DFT results

With r2SCAN meta-GGA, we obtain for ZnPd2SiO5 [P2221] an E_form of -1.59 eV/atom.
Calculations on ZnGe2P2 [P-3m1] with r2SCAN+rVV10 yield an average volume per atom of 18.0 Å³/atom.